Calculated properties

According to HSE06-D3(BJ)//r2SCAN+rVV10, the reaction C8H11O2Si* + H2O → C8H12O3Si + H* at a full inhibitor layer of trimethoxy(phenyl)silane (bound by SiPh(OMe)3 + H* → SiC8H11O2* + CH4O; 2.5 per nm²) on amorphous HfO2 surface with an OH density of 6.7 nm⁻² (lateral cell area: 1.19 nm²) (remark: r2SCAN+rVV10 missed its lab check on layers' densities and losses; one patch of a glass that a learned potential made) has an energy of the adsorbed products relative to the separated reactants of 0.29 eV, a reaction energy to the fully separated products, referenced to the separated reactants of 1.46 eV and a desorption energy E_des of the gas-phase product of 1.16 eV. According to r2SCAN+rVV10, the reaction HfCl4 → HfCl3* + Cl* at a full inhibitor layer of phenylphosphonic acid (bound by PhPO3H2 → PC6H6O3* + ½ H2; 4.7 per nm²), less one molecule per cell, on Cu(111) (clean surface) (lateral cell area: 1.48 nm²) (remark: not checked against measurements; the inhibitors move aside, over an unknown barrier) has an energy of the adsorbed products relative to the separated reactants of -2.09 eV. According to ωB97M-V//r2SCAN+rVV10, the reaction Ru(tmm)(CO)3 → Ru(tmm)(CO)2* + CO (Ru(tmm)(CO)3 = tricarbonyl(trimethylenemethane)ruthenium) at a full inhibitor layer of phenol (bound by phenol + OH* → C6H5O* + H2O; 4.1 per nm²), less one molecule per cell, on amorphous SiO2 surface with an OH density of 4.1 nm⁻² (lateral cell area: 1.45 nm²) (remark: not checked against measurements; a product has no bond to the surface, and might desorb; one patch of a glass that a learned potential made; the slab has a lower form) has an energy of the adsorbed products relative to the separated reactants of 1.10 eV and a reaction energy to the fully separated products, referenced to the separated reactants of 1.43 eV. According to rev-vdW-DF2//r2SCAN+rVV10, the reaction [C6H5N]H* + MoO2(acac)2 → [C6H5N]MoO2(acac)* + Hacac (MoO2(acac)2 = bis(acetylacetonato)dioxomolybdenum) at a full inhibitor layer of aniline (bound by aniline → C6H6N* + ½ H2; 2.7 per nm²) on W(110) (clean surface) (lateral cell area: 1.48 nm²) (remark: not checked against measurements) has an energy of the adsorbed products relative to the separated reactants of -1.71 eV and a reaction energy to the fully separated products, referenced to the separated reactants of -1.46 eV. According to optB88-vdW//r2SCAN+rVV10, the reaction [C2H5S]* + Mo(CO)6 → [C2H5S]Mo(CO)5* + CO at a full inhibitor layer of ethanethiol (bound by EtSH → C2H5S* + ½ H2; 5.0 per nm²), less one molecule per cell, on clean (100)-oriented TiN surface (lateral cell area: 1.78 nm²) (remark: not checked against measurements; other bonds change too) has an energy of the adsorbed products relative to the separated reactants of -0.04 eV and a reaction energy to the fully separated products, referenced to the separated reactants of -0.48 eV. At the rev-vdW-DF2//r2SCAN+rVV10 level, the reaction C3H10NSi* → CH3* + C2H7NSi* at a full inhibitor layer of hexamethyldisilazane (bound by SiMe3(NHSiMe3) → SiC3H10N* + SiC3H9*; 1.3 per nm²) on Mo(110) (clean surface) (lateral cell area: 1.54 nm²) (remark: r2SCAN+rVV10 missed its lab check on layers' densities and losses; the products may lie far above their lowest places) shows a reaction energy to the adsorbed products of -0.47 eV. At the optB88-vdW//r2SCAN+rVV10 level, the reaction N-H* + Ru(PhEt)(Et-chd) → N-Ru(PhEt)(Et-chd·H)* (Ru(PhEt)(Et-chd) = (1-ethyl-1,4-cyclohexadiene)(ethylbenzene)ruthenium) on amorphous Si3N4 with 4.3 F and 4.3 NH per nm² (1.16 nm² cell) (remark: not checked against measurements; its edge-sharing tetrahedra may be unusually reactive; one patch of a glass that a learned potential made; the path runs on past a lower product; the slab has a lower form) shows an energy of the adsorbed products relative to the separated reactants of -0.05 eV. At the r2SCAN+rVV10 level, the reaction [C5H14NSi]* + Hf(MeCp)2Me2 → Me* + [C5H14NSi]Hf(MeCp)2Me* (Hf(MeCp)2Me2 = dimethylbis(methylcyclopentadienyl)hafnium) at a full inhibitor layer of (dimethylamino)trimethylsilane (bound by SiMe3(NMe2) → SiC5H14N* + ½ H2; 1.9 per nm²) on Ru(0001) (clean surface) (lateral cell area: 1.57 nm²) (remark: not checked against measurements) shows an energy of the adsorbed products relative to the separated reactants of 0.00 eV. According to ωB97M-V//r2SCAN+rVV10, the reaction MoH(MeCp)(CO)(NO)* + H2 → MoH2(CO)(NO)* + MeCpH on Si(100)-(2×1), with one H on each dimer atom, carrying the product of Mo(MeCp)(CO)2(NO) → Mo(MeCp)(CO)(NO)* + CO (1.18 nm² cell) (remark: not checked against measurements; other bonds change too) has an energy of the adsorbed products relative to the separated reactants of 1.37 eV and a desorption energy E_des of the gas-phase product of 1.79 eV. According to r2SCAN+rVV10, the reaction O-H* + MoCl5 → O-MoCl4* + HCl at a full inhibitor layer of pyridine (bound by pyridine → C5H4N* + H*; 2.0 per nm²), less one molecule per cell, on a-MoO3 surface (4.1 OH nm⁻²) representing the native oxide of molybdenum (lateral cell area: 1.46 nm²) (remark: not checked against measurements; a structure isn't fully relaxed; its electronic state is in doubt; one patch of a glass that a learned potential made) has an energy of the adsorbed products relative to the separated reactants of -1.42 eV.